DFT results

SrGa4Se7 (Pmn21) | r2SCAN+rVV10 | elastic shear modulus 11 GPa | elastic modulus (E) 30 GPa
Y3C2 (C2/m) | r2SCAN meta-GGA | elastic shear modulus 53 GPa | elastic modulus (E) 129 GPa
CuPt2Ru2IrO12 (Cmmm) | r2SCAN meta-GGA | elastic shear modulus 92 GPa | elastic modulus (E) 245 GPa
Li2La8Si6O25 (P3) | r2SCAN meta-GGA | elastic shear modulus 35 GPa | elastic modulus (E) 91 GPa